Simulation summary

Compound	Space group	System	Functional	Remark	Result
GdIn	Pm-3m	on the lattice of CaIn	GGA-PBEsol	doubtful	DOS near EF (about ±0.2 eV) 0.843 states/eV per atom; spin polarisation near the Fermi level -45.66 %
Cd₃B₂Pb₃C₂	P-6m2, hexagonal	at p = 4 GPa	SCAN	-	DOS near EF (about ±0.2 eV) 0.353 states/eV per atom
TaNbP₂	Pmm2, orthorhombic	shear strain of +3.6% between the [001] and [010] directions	rev-vdW-DF2	-	DOS near EF (about ±0.2 eV) 0.203 states/eV per atom; strain energy 12.56 meV/atom; σ_shear 6.966 GPa
La₄InSnSi₄	P4/m, tetragonal	at p = 4.5 GPa	GGA-PBE	-	DOS near EF (about ±0.2 eV) 0.447 states/eV per atom
Cs₂WI₆	Fm-3m, cubic	-	GGA-PBEsol	-	DOS near EF (about ±0.2 eV) 1.065 states/eV per atom; Hill-averaged shear modulus GH 6.60 GPa; VRH-averaged elastic modulus E 16.89 GPa; elastic stiffness c11 18.52 GPa; elastic stiffness c12 9.86 GPa; elastic stiffness c44 8.76 GPa
ZrWS₄	P-6m2, hexagonal	+2% biaxial strain parallel to (0001)	GFN1-xTB (tight binding)	doubtful: it relaxed to a cell whose proportions differ from the given one's by over 8%	DOS near EF (about ±0.2 eV) 0.199 states/eV per atom; strain energy 8.874 meV/atom; average in-plane normal stress (+ tensile, − compressive) 3.640 GPa
ZrNbN₂	P4/mmm, tetragonal	-1.5% biaxial strain parallel to (001)	r²SCAN	-	DOS near EF (about ±0.2 eV) 0.395 states/eV per atom; Fermi velocity averaged over the Fermi surface 9.127 10⁵ m/s
WVO₄	Cmmm, orthorhombic	-	GGA-PBE	-	DOS near EF (about ±0.2 eV) 0.443 states/eV per atom; spin polarisation near the Fermi level 58.92 %; highest spin moment of any atom 1.676 Bohr magnetons